[MGGAC] MgCdSn2P2As2 (P1, no. 1): hole conductivity effective mass (directional harmonic mean) = 0.299 m_0
[PBEsol+U] CsOsF6 (R-3m, no. 166) (remark: doubtful): hole conductivity effective mass (directional harmonic mean) = 8.862 m_0
[GGA-PBEsol] BaZnOTe (P63mc): hole conductivity effective mass (directional harmonic mean) = 0.329 m_0, shear modulus (VRH average) = 23.33 GPa, Hill-averaged Young's modulus = 60.25 GPa, elastic tensor component C11 = 91.44 GPa, elastic tensor component C12 = 45.78 GPa
[DFT-LDA] Tl2AgIrCl6 (P-3m1, no. 164): hole conductivity effective mass (directional harmonic mean) = 2.132 m_0
[SCAN+rVV10] AcHgO6I (P312, no. 149): hole conductivity effective mass (directional harmonic mean) = 4.374 m_0
[r2SCAN meta-GGA] Mg4ZnS2Te3 (Imm2): hole conductivity effective mass (directional harmonic mean) = 0.595 m_0, max. Γ phonon freq. (computed cell) = 356.6 cm^-1
[r2SCAN meta-GGA] BaRuCdH6 (Cm) (remark: doubtful): hole conductivity effective mass (directional harmonic mean) = 2.157 m_0
[r2SCAN meta-GGA] SnSi5C6 (C222, no. 21): hole conductivity effective mass (directional harmonic mean) = 0.501 m_0, shear modulus (VRH average) = 175.3 GPa, Hill-averaged Young's modulus = 411.1 GPa, Poisson's ratio (Voigt–Reuss–Hill average) = 0.173, empirical-model Hv = 26.47 GPa
[GGA-PBEsol] NaCuS (P6_3/mmc, no. 194): hole conductivity effective mass (directional harmonic mean) = 0.170 m_0, shear modulus (VRH average) = 27.82 GPa, Hill-averaged Young's modulus = 70.90 GPa, elastic tensor component C11 = 151.3 GPa, elastic tensor component C12 = 70.37 GPa
[r²SCAN+D3(BJ)-ATM] Na3InI3Cl3 (P1, no. 1) (remark: doubtful): hole conductivity effective mass (directional harmonic mean) = 1.147 m_0
[r2SCAN meta-GGA] Bi2S2Se (Immm, no. 71): hole conductivity effective mass (directional harmonic mean) = 0.257 m_0
[PBEsol+D3] BaSe2S (P-42_1m, no. 113): hole conductivity effective mass (directional harmonic mean) = 0.633 m_0, shear modulus (VRH average) = 22.66 GPa, Hill-averaged Young's modulus = 56.80 GPa, elastic tensor component C11 = 55.96 GPa, elastic tensor component C12 = 36.10 GPa
[r2SCAN meta-GGA] Pb3MgSnS5 (R3m): hole conductivity effective mass (directional harmonic mean) = 0.191 m_0
[HISS] BaSrAsI (R3m, no. 160) (remark: doubtful): hole conductivity effective mass (directional harmonic mean) = 0.841 m_0
[r2SCAN meta-GGA] AgCdGaSe3 (Cm, no. 8) (remark: doubtful: the gap is so narrow that the bands may be inverted): hole conductivity effective mass (directional harmonic mean) = 0.812 m_0
[DFT-LDA] Ca2ScTaO6 (Fm-3m, no. 225) (remark: doubtful): hole conductivity effective mass (directional harmonic mean) = 1.223 m_0
[BLYP] PInO3 (Cmc2_1, no. 36) (remark: doubtful): hole conductivity effective mass (directional harmonic mean) = 2.335 m_0
[mBJ] Ga2AlP2N (I-4m2, no. 119): hole conductivity effective mass (directional harmonic mean) = 0.387 m_0
[r2SCAN meta-GGA] Pb2Cd2S3Se (R-3m): hole conductivity effective mass (directional harmonic mean) = 0.452 m_0
[DFT-LDA] K3BrCl2F6 (C2/m, no. 12) (remark: doubtful): hole conductivity effective mass (directional harmonic mean) = 3.276 m_0
[GGA-PBEsol] ScAl2CNO (R-3m, no. 166) (remark: doubtful: the gap is so narrow that the bands may be inverted): hole conductivity effective mass (directional harmonic mean) = 0.423 m_0
[HLE17] LiCa2NTe (P4/mmm, no. 123): hole conductivity effective mass (directional harmonic mean) = 0.516 m_0
[r2SCAN meta-GGA] MgPb2Br5Cl (Cm): hole conductivity effective mass (directional harmonic mean) = 1.142 m_0
[r2SCAN meta-GGA] CsGaGeSeS3 (P1, no. 1) (remark: doubtful): hole conductivity effective mass (directional harmonic mean) = 1.369 m_0
[GGA-PBEsol] LaTaN2O (Pmc21) (remark: doubtful): hole conductivity effective mass (directional harmonic mean) = 1.477 m_0
[GGA-PBEsol] CsAlS2 (C2/c, no. 15): hole conductivity effective mass (directional harmonic mean) = 1.826 m_0, shear modulus (VRH average) = 8.49 GPa, Hill-averaged Young's modulus = 21.77 GPa, Poisson's ratio (Voigt–Reuss–Hill average) = 0.283, longitudinal sound velocity vl (polycrystalline) = 3.009 km/s
[r2SCAN meta-GGA] Rb2BaThS4 (P2/m, no. 10) (remark: doubtful): hole conductivity effective mass (directional harmonic mean) = 1.115 m_0
[r2SCAN meta-GGA] BaCdF4 (Cmcm, no. 63) (remark: doubtful): hole conductivity effective mass (directional harmonic mean) = 2.444 m_0
[r2SCAN meta-GGA] ordered Sn0.2Si0.8C (Imm2, no. 44): hole conductivity effective mass (directional harmonic mean) = 0.575 m_0, max. Γ phonon freq. (computed cell) = 875.6 cm^-1
[GGA-PBEsol] CdZn3O4 (R-3m) (remark: doubtful: the gap is so narrow that the bands may be inverted): hole conductivity effective mass (directional harmonic mean) = 0.740 m_0
[GGA-PBEsol] In2GaAlP3Sb (Cm, no. 8) (remark: doubtful: the gap is so narrow that the bands may be inverted): hole conductivity effective mass (directional harmonic mean) = 0.117 m_0
[r2SCAN meta-GGA] Cd4Hg2S4TeSe (P1, no. 1): hole conductivity effective mass (directional harmonic mean) = 0.198 m_0, max. Γ phonon freq. (computed cell) = 281.0 cm^-1, enthalpy of mixing ΔH_mix from the Cm end members Cd2HgS2Te and Cd2HgS2Se = 2.232 meV/atom